First-principles data

According to PET-OMat-S (machine-learned potential), Sr2GeAsSb in P-1 has a K_0 of 28 GPa.